{"formula": "NaNbO3 (sodium niobate)", "sg": "R3c", "case": "[0001] axis strained by +1.5%, remaining dimensions unchanged", "xc": "optB86b-vdW", "remark": "doubtful", "hole mass (harmonic mean over directions) [m_e]": 2.729}
{"formula": "InScAl2N4", "sg": "P3m1", "xc": "DFT (PBEsol)", "hole mass (harmonic mean over directions) [m_e]": 0.799}
{"formula": "zinc-blende AlP", "sg": "F-43m", "case": "on the lattice of GaP", "xc": "PBE+SOC", "hole mass (harmonic mean over directions) [m_e]": 0.347}
{"formula": "Sc2SeTe2", "case": "free-standing 2D crystal, uniaxially strained in-plane by +2.4%, normal to a shortest lattice vector", "xc": "DFT (PBEsol)", "hole mass (harmonic mean over directions) [m_e]": 0.173, "energy relative to the unstrained cell [meV/atom]": 3.335, "uniaxial stress, positive in tension [N/m]": 1.642}
{"formula": "BaCaAsI", "sg": "Pmm2", "xc": "DFT (r2SCAN)", "hole mass (harmonic mean over directions) [m_e]": 1.331}
{"formula": "perovskite mercury titanate", "sg": "R-3c", "case": "uniaxially strained by +2% along [1-100]", "xc": "mBJ", "remark": "doubtful", "hole mass (harmonic mean over directions) [m_e]": 4.629}
{"formula": "Y3Al4N7", "sg": "C2/m", "xc": "DFT (PBE)", "hole mass (harmonic mean over directions) [m_e]": 0.607}
{"formula": "ZnSnO3 (zinc metastannate)", "sg": "R3c", "case": "+3% (0001) biaxial strain", "xc": "PBE+D3(BJ)", "remark": "doubtful", "hole mass (harmonic mean over directions) [m_e]": 2.240}
{"formula": "Sc5InN6", "sg": "P2/m", "case": "-2% uniaxial strain along [010]", "xc": "DFT (PBE)", "hole mass (harmonic mean over directions) [m_e]": 0.394, "energy relative to the unstrained cell [meV/atom]": 5.421, "uniaxial stress, positive in tension [GPa]": -7.520}
{"formula": "NaLiS2", "sg": "P3m1", "case": "+1% (0001) biaxial strain", "xc": "DFT (PBEsol)", "remark": "doubtful: the differences between the cells may be largely numerical noise or rounding", "hole mass (harmonic mean over directions) [m_e]": 1.309}
{"formula": "WMoS3Te", "sg": "P3m1", "case": "+2% (0001) biaxial strain", "xc": "PBE+D3(BJ)", "remark": "doubtful: the gap is so narrow that the bands may be inverted", "hole mass (harmonic mean over directions) [m_e]": 0.727}
{"formula": "wurtzite AlAs", "sg": "P63mc", "xc": "DFT (r2SCAN)", "hole mass (harmonic mean over directions) [m_e]": 0.337, "shear modulus (Hill average) [GPa]": 43.92, "Young's modulus (Hill average) [GPa]": 110.5, "elastic constant C11 [GPa]": 140.9, "elastic constant C12 [GPa]": 51.44, "experiment": "AlAs (F-43m): shear modulus = 44 GPa, Young's modulus = 116 GPa"}